Simulation summary

r²SCAN run on YScSb2 (space group R-3m) finished: lattice constant a = 4.279 Å, lattice constant c = 20.92 Å
r²SCAN run on In2MnTeO8 (space group Cmmm), Pb_In center, substitution level 1/4 finished: lattice constant a = 6.630 Å, lattice constant b = 6.901 Å, lattice constant c = 6.231 Å, mean distance from the doped site to its 6 nearest neighbours = 2.154 Å, change in volume per atom = 1.489 %
HSE run on RbKAu2S2 (space group Amm2) finished: lattice constant a = 6.965 Å, lattice constant b = 6.553 Å, lattice constant c = 8.008 Å
r²SCAN run on Ta3Nb4C3N4 (space group P3m1), O_N center (site 2 of 4), 8.33% O doping finished: lattice constant a = 2.990 Å, lattice constant c = 20.11 Å, mean distance from the doped site to its 6 nearest neighbours = 2.285 Å, change in volume per atom = 0.079 %
r²SCAN run on HfTa4C5 (space group I4/m), F_C center (next to 2 Hf and 4 Ta), substitution level 1/15 finished: lattice constant a = 7.153 Å, lattice constant c = 4.488 Å, mean distance from the doped site to its 6 nearest neighbours = 2.445 Å, change in volume per atom = 1.319 %
r²SCAN run on antifluorite Mg2Ge (space group Fm-3m), Sb_Mg center, substitution level 1/32 finished: lattice constant a = 6.393 Å, mean distance from the doped site to its 4 nearest neighbours = 2.883 Å, change in volume per atom = 1.224 %
r²SCAN run on BeCdSn2As4 (space group I-42m), Li_Be center, substitution level 1/5 finished: lattice constant a = 5.899 Å, lattice constant c = 11.65 Å, mean distance from the doped site to its 4 nearest neighbours = 2.432 Å, change in volume per atom = 1.274 %
r²SCAN run on D03 Fe3Ga (space group Fm-3m), Mo substituting for Ga, 1 in 8 (remark: doubtful) finished: lattice constant a = 5.807 Å, mean distance from the doped site to its 8 nearest neighbours = 2.502 Å, change in volume per atom = 0.632 %